First-principles data

compound  system  theory  r(Ti–Cl) of the scissile bond [Å]  Ti–Cl Mayer BO (bond cleaved in the reaction)  r(Al–C) of the scissile bond [Å]  Al–C Mayer BO (bond cleaved in the reaction)  Ti–C distance (bond formed in the reaction) [Å]  Ti–C Mayer BO (bond made in the reaction)
the transition state of the gas-phase ligand exchange Ti(CH3)Cl3 + Al(C2H5)3 → Ti(C2H5)(CH3)Cl2 + Al(C2H5)2Cl  singlet path, step 1 of 2  ωB97X-D3(BJ)  2.25  0.90  1.98  0.98  3.30  0.06